DFT results

Crystal	Case	Functional	Remark	Result
amorphous multicomponent oxide with In, Ga and Zn cations in a mole ratio of 3:1:2	H atom (of a hydroxyl; nearest O at 0.979 and 2.03 Å; its O has In at 2.25 Å (which has 5 O), In at 2.27 Å (5 O), In at 2.51 Å (7 O)) at interstitial H (charge +1; as a hydroxyl; nearest metals Zn at 2.5 Å, In at 2.5 Å, In at 2.8 Å, In at 2.9 Å and Ga at 2.9 Å)	LAK on r²SCAN geometries	such values missed their lab check, which had only other elements; a learned potential made the glass	²H QCC (C_Q) 0.258 MHz; quadrupolar asymmetry parameter ηQ 0.05
amorphous multicomponent oxide with In, Ga and Zn cations in a mole ratio of 4:1:1	In atom (bonded to 6 O; 2.87 Å from the defect) at interstitial H (charge +1; as a hydroxyl; nearest metals In at 2.7 Å, Zn at 2.7 Å, Zn at 2.8 Å, In at 2.8 Å and In at 2.9 Å)	r²SCAN	such values missed their lab check, which had only other elements; a learned potential made the glass	indium-115 quadrupolar coupling C_Q 264 MHz; quadrupolar asymmetry parameter ηQ 0.54
bare tetragonal SrTiO3(001), TiO2-ended	ordered monolayer of the alcohol C4H10O (R-OH → RO* + H*, R = butyl, H* on a surface anion), 1-molecule cell, 3.3 molecules/nm²	BEEF-vdW on rev-vdW-DF2 geometries	this kind of calculation missed its lab check; such changes were mostly too negative	coating-induced vacuum level shift without band bending -0.64 eV
amorphous GeSe	one Ar atom, at one cell's bottleneck, in a ring of 10 Ge and 6 Se atoms, centred 2.32 Å from the nearest atom of the undisturbed glass, closest contact Ar to Se 2.97 Å	r²SCAN+rVV10	a learned potential made the glass; the top is approximate, as no saddle converged	hop distance over the barrier 9.4 Å; maximum host-atom displacement between the endpoints of the migration step 0.5 Å; energy barrier for that single jump from its higher-energy side at coarser settings 0.79 eV; diffusion barrier of that individual hop from its more stable site, with coarser settings 1.26 eV